Fe3Co5 (Pmm2, #25), +0.8% biaxial strain in the (010) plane
functional: GGA-PBEsol
remark: doubtful
density of states within about 0.2 eV of the Fermi energy: 1.688 states/eV per atom
near-E_F spin polarization: 23.43 %
highest spin moment of any atom: 1.639 Bohr magnetons
ΔE vs. the undeformed cell: 1.807 meV per atom
average in-plane stress (tensile positive): 3.587 GPa

Pb2Si3Ge5 (R3m)
functional: r2SCAN+rVV10
density of states within about 0.2 eV of the Fermi energy: 0.116 states/eV per atom

TiNbSi2 (Pmmm), -3% uniaxial strain along [010]
functional: LDA
density of states within about 0.2 eV of the Fermi energy: 0.589 states/eV per atom
average band velocity magnitude at E_F: 4.576 10⁵ m/s
ΔE vs. the undeformed cell: 6.891 meV per atom
longitudinal stress in uniaxial tension (+) or compression (−): -5.081 GPa

beta-Sn (I41/amd), -1% biaxial strain in the (001) plane
functional: r²SCAN
density of states within about 0.2 eV of the Fermi energy: 0.445 states/eV per atom
average band velocity magnitude at E_F: 13.19 10⁵ m/s

B3AlN2As2 (P3m1), on the lattice of B3AlN2P2
functional: GGA-PBE
density of states within about 0.2 eV of the Fermi energy: 0.028 states/eV per atom

TiMoS4 (P-6m2, #187), +0.75% uniaxial strain along [1-100]
functional: LAK
remark: doubtful: the average over energy may be far from the value at the Fermi level itself, and can even change the other way
density of states within about 0.2 eV of the Fermi energy: 0.141 states/eV per atom

CoCu (P-6m2)
functional: GGA-PBEsol
density of states within about 0.2 eV of the Fermi energy: 1.034 states/eV per atom
average band velocity magnitude at E_F: 3.136 10⁵ m/s
near-E_F spin polarization: -67.86 %
highest spin moment of any atom: 1.692 Bohr magnetons

SrRu2As2 (I4/mmm), -3% uniaxial strain along [100]
functional: WC
density of states within about 0.2 eV of the Fermi energy: 0.380 states/eV per atom

PdCo5 (P-6m2, #187)
functional: LAK
density of states within about 0.2 eV of the Fermi energy: 0.702 states/eV per atom
near-E_F spin polarization: -67.95 %
highest spin moment of any atom: 1.990 Bohr magnetons

AgNiAsCl (R3m, #160)
functional: LDA
remark: doubtful: the average over energy may be far from the value at the Fermi level itself, and can even change the other way
density of states within about 0.2 eV of the Fermi energy: 0.608 states/eV per atom

NbVGa6 (C2/m, #12), +2.25% shear strain between [100] and [010]
functional: GGA-PBE
density of states within about 0.2 eV of the Fermi energy: 0.197 states/eV per atom

Sn4Se3S3Te2, sheet
functional: GGA-PBE
density of states within about 0.2 eV of the Fermi energy: 0.228 states/eV per atom